DFT results

With PET-OMat-S (machine-learned potential), we obtain for Pt2NiSi3 (R3m) a lowest optical phonon at the zone centre (negative if imaginary) of 54.88 cm⁻¹.
Calculations on Nb3Cu intermetallic (P4/nmm, #129) with DFT-HSE06 yield a volume of 16.5 Å³/atom.
With PET-MAD-S 1.6 (machine-learned potential), we obtain for ZrPd8 intermetallic (I4/mmm, #139) (external pressure of 4 GPa) a volume of 15.2 Å³/atom.
Calculations on cubic YSn3 with DFT-HSE06 yield a volume of 25.8 Å³/atom.
Calculations on SnPbSi6C4Ge4 (Amm2, #38) with PET-OMAD-S (machine-learned potential) yield a volume of 16.8 Å³/atom.
With DFT-PBEsol, we obtain for Mg3Y4Sn intermetallic (R-3m, #166) a formation energy of -0.31 eV/atom.
With SG4, we obtain for La9Mn2Sn3 (P-3m1) a calculated band gap of 0.00 eV.
With HSE06+D3(BJ), we obtain for the lutetium bromide Lu2Br5 (P21/m, #11) a calculated band gap of 0.00 eV.
Calculations on LiO2 (P42/mnm) with HSEsol yield a density of states within about 0.2 eV of the Fermi level of 0.506 states/eV per atom and an energy relative to the Pnnm structure of 250.5 meV/atom.
With DFT (LDA), we obtain for the rubidium zinc phosphide RbZnP (P-6m2, #187) an elastic constant C13 of 11.73 GPa, an elastic constant C33 of 63.85 GPa, an elastic constant C44 of 18.01 GPa, a Poisson's ratio (Hill average) of 0.229, a longitudinal speed of sound in a polycrystal of 4.506 km/s and a transverse speed of sound in a polycrystal of 2.671 km/s.
With DFT-PBEsol, we obtain for the strontium cobalt antimonide SrCoSb (P63/mmc, #194) (at the lattice parameters of SrPdSb) an elastic constant C13 of 25.38 GPa, an elastic constant C33 of 47.11 GPa, an elastic constant C44 of 25.25 GPa, a largest spin moment on one atom of 1.323 μB, a Poisson's ratio (Hill average) of 0.247 and a longitudinal speed of sound in a polycrystal of 3.512 km/s.
Calculations on MnFe2Co3 (C2/m) with MEAM (force field) yield a shear modulus (Hill average) of 61.17 GPa, a Young's modulus (Hill average) of 166.2 GPa, a Poisson's ratio (Hill average) of 0.358, a longitudinal speed of sound in a polycrystal of 5.766 km/s, a transverse speed of sound in a polycrystal of 2.708 km/s and an elastic Debye temperature of 403.3 K.
Calculations on Ag3NbS3Se (R3m) with WC yield a calculated smallest direct gap of 1.930 eV.
Calculations on the iron aluminum germanide Fe2AlGe (Fmm2, #42) (ferromagnetic) with DFT-PBEsol yield a volume of 11.4 Å³/atom.
Calculations on C10H8Br2I2N2Pd (P-1, #2) with rVV10 yield a volume of 15.5 Å³/atom.
Calculations on C24H10F24N10Rh2 (P-1, #2) (external pressure of 0.5 GPa) with rVV10 (remark: without LO-TO splitting) yield a highest zone-center phonon of 3234 cm-1.